1. WReS2Se2 (R3m): PBE+D3(BJ) N(E) within ~0.2 eV of E_F 0.485 states/eV per atom
2. TiPdSi2 (#123): GGA-PBE N(E) within ~0.2 eV of E_F 0.498 states/eV per atom, Fermi velocity averaged over the Fermi surface 4.325 10⁵ m/s